| formula | case | method | remark | result |
|---|---|---|---|---|
| [Ce(C2H3O3)(H2O)7]²⁺ complex in water | dodecahedral, doublet, ligand bound by 1 carboxyl O, protonated at alcohol O; ligand, in any protonation state: glycolate | B3LYP-D4/C-PCM with no outer waters | - | oxygen–hydrogen bond length for the most positive hydrogen 0.971 angstrom; vibrational ZPE 582.9 kJ/mol; coordination number of the Ce center 8 |
| clean Mo(110) surface | surface Mo atom (bonded to H and 10 Mo, and to C of the adsorbate; level with the adsorbate-free surface's top heavy atom) beside intact adsorbed HCHO, areal coverage of 0.89 per square nanometer | RPBE ΔSCF on r2SCAN+rVV10 geometries | - | BE(Mo 3d5/2) relative to the Fermi edge with single-line experimental calibration 227.72 eV; Mo 3d5/2 binding energy shift relative to the substrate peak -0.17 eV |
| layered hexagonal GaN co-doped with 16.7 cat% Ca and 16.7 cat% Zr, held flat | in-plane lattice fixed to that of wurtzite (0001) at +2% biaxial strain, one Ga32Ca8Zr8N48 special quasirandom structure | DFT-LDA | not checked against measurements | ΔE relative to the wurtzite film 228.0 meV per formula unit |
| amorphous Ga2O3 | Ga atom (neighbours O at 1.90, 1.93 and 1.99 Å; H at 1.51 Å; nearest metal Ga at 2.94 Å; 1.51 Å from the defect) at an O vacancy holding one H (charge +1; as H on metal; the missing O was bonded to 3 Ga; nearest metals Ga at 1.6 Å, Ga at 2.8 Å, Ga at 3.0 Å, Ga at 3.1 Å and Ga at 3.3 Å) | r2SCAN meta-GGA | such values missed their lab check; a learned potential made the glass; the sign means little, as η is near 1 | nuclear quadrupole coupling constant C_Q of ⁷¹Ga 41.3 MHz; EFG asymmetry parameter η 0.92 |
| clean Co(0001) surface | S atom (bonded to H and C, and to 2 Co of the surface) of intact adsorbed BuSH, areal coverage of 1.19 per square nanometer | RPBE ΔSCF on r2SCAN+rVV10 geometries | its lab check passed, but had no case like this; at best metastable, as a reacted form is lower | BE(S 2p3/2) relative to the Fermi edge with single-line experimental calibration 163.78 eV |
| Sb on Zr's site in amorphous Cu50Zr50 | mean over sites | r2SCAN meta-GGA | not checked against measurements; a learned potential made the glass; only 1 site gave a value; sites were chosen for an easy hop of the host's atom | impurity–vacancy binding energy with a neighboring V_Zr (positive values mean attraction) 0.17 eV; migration energy for exchange with a neighbouring Zr vacancy 0.47 eV |
| C_O with added H near the a-HfO2/a-InGaZnO4 interface | z = 6.7 Å into amorphous InGaZnO4, with z = 0 at interface 1 | HSE06 hybrid DFT | one site in one model; the passivant doesn't stay bonded at the defect | net spin polarization N↑ − N↓ in charge state +1 0.00 Bohr magnetons |
| single Sb-for-Si substitution 2.6 Å under the mixed Si–Ti termination of Ti5Si3(0001) | - | r2SCAN+rVV10 on rescaled rev-vdW-DF2 geometries | the same calculation in rev-vdW-DF2 missed its lab check on pure metals; the slab may have a lower magnetic state | substitution energy E_sub with SbH3 gas minus 3/2 H2 as the Sb reservoir and solid Si as the Si reservoir -0.43 eV; segregation energy relative to the equivalent site 5.1 Å below the surface (negative if this site is favored) -0.02 eV |
| 4H-silicon carbide | Ti_Si–N_C complex, 4H polytype, charge 0, spin 1/2, on the hexagonal site of C and the quasi-cubic site of Si, about Cs symmetry, nucleus: Ti with 3 C at 2.01 to 2.13 Å and 1 N at 2.11 Å, part of the defect and with the most spin | DD-PBE0 on HSE06 geometries | - | ∫(ρ↑ − ρ↓) dV over the atom's Voronoi cell 0.813 electrons |
| amorphous InGaZnO4 of low density (5.24 g/cm³) | O atom (neighbours Zn at 2.07 Å (which has 4 O), Zn at 2.07 Å (4 O), In at 2.09 Å (4 O), In at 2.21 Å (5 O); 2.73 Å from the defect) at an O vacancy (charge +2; the missing O was bonded to 2 In, 1 Ga and 1 Zn; nearest metals Zn at 1.9 Å, Ga at 2.0 Å, In at 2.3 Å, In at 3.1 Å and In at 3.6 Å), 1 eV broadening, energy scale calibrated to ZnO's measured peak | LAK with a full core hole on r2SCAN geometries | not checked against measurements; a learned potential made the glass; includes a lasting rearrangement of the glass | cross section at the 1st of 4 maxima in the O K-edge NEXAFS spectrum 1.03 Mb; peak absorption cross section at the oxygen K edge (2nd peak out of 4) 0.50 Mb; O K-edge XAS peak height (absolute cross section, 3rd of 4 peaks) 0.57 Mb; cross section at the 4th of 4 maxima in the O K-edge XANES 0.50 Mb |
| amorphous InGaO_x (In/Ga = 1/5) | In atom (bonded to 6 O at 2.05 to 2.55 Å), defect-free, melt-quenched sample 3 | r2SCAN with semicore states | such values missed their lab check, which had only other elements; a learned potential made the glass | quadrupole coupling constant C_Q of ¹¹⁵In 272 MHz |
| interstitial O in non-crystalline In-Zn oxide of metal ratio In:Zn = 1:2 | at a site where it rests at charge 0 as a peroxide ion, with O bonded to Zn at 1.97 Å, Zn at 2.08 Å, and O bonded to In at 2.13 Å, In at 2.23 Å, Zn at 2.42 Å | DD-PBE0 | a learned potential made the glass; not checked against measurements, and a related check on crystals missed; one site in one model; includes a lasting rearrangement of the glass | (0/-2) thermodynamic transition level below the conduction band edge 0.87 eV |
| [TeF5(OH)]2- (solvent: water) | S = 0 state in a distorted octahedral environment | B3LYP-D4/C-PCM with no outer waters | - | d_min(Te–F) 2.021 angstrom; largest tellurium–fluorine bond distance 2.339 angstrom; Te–OH bond length 2.019 angstrom |
| CoSi2-on-CoSi2(110) thermal ALD (Co/Si-terminated starting surface, Co2(CO)8 pulse, then SiCl4 pulse, then H2 pulse) | doses: 10 Pa for 2 s then 100 Pa for 10 s then 100 Pa for 10 s, with 5 s purges | a mean-field microkinetic model on r2SCAN+rVV10//rev-vdW-DF2 (worse than guessing on published processes) | this model missed its lab check; growth from the precursor alone may be false; the model has no sink for the precursor's carbon, so any that stays limits growth; unlimited, CVD-like growth from an endless supply of gas, off the film's composition, with solid C favoured | net growth per cycle of cobalt at a deposition temperature of 300 °C 7.8 atoms/nm²; net growth per cycle of silicon at a deposition temperature of 300 °C 0.00 atoms/nm²; net growth per cycle of cobalt at a deposition temperature of 400 °C 71 atoms/nm²; net growth per cycle of silicon at a deposition temperature of 400 °C 0.041 atoms/nm² |
| SiO2 on relaxed Si0.75Ge0.25(001) | O atom (bonded to 2 Si at 1.61 to 1.69 Å with an angle of 116°; 3.0 Å from the defect's centre; 0.4 Å into the amorphous SiO2 from the interface) at a Ge dangling bond (backed by two Si and one Ge) (charge -1; 1.0 Å into the Si0.75Ge0.25 from the interface) in a stack | r2SCAN ΔSCF on HSE06 geometries | atoms' shifts narrowly missed their lab check; one small model of the interface; the alloy is an ordered stand-in | O 1s binding energy shift relative to the average inside the defect-free amorphous SiO2 -1.97 eV |
| HfSiO4 on Si(001) | Si atom (bonded to 3 O at 1.62 to 1.65 Å and 1 Si at 2.39 Å; 1.2 Å from the defect's centre; 6.1 Å into the amorphous HfSiO4 from the interface) at an O vacancy (charge 0; 5.7 Å into the amorphous HfSiO4 from the interface) in a stack | r2SCAN ΔSCF on HSE06 geometries | atoms' shifts narrowly missed their lab check; one small model of the interface; the frozen core made Si's shifts 12% too large in test molecules; includes this model's interface dipole | binding-energy shift of the Si 2p photoemission line from its mean position in the defect-free Si interior 2.58 eV |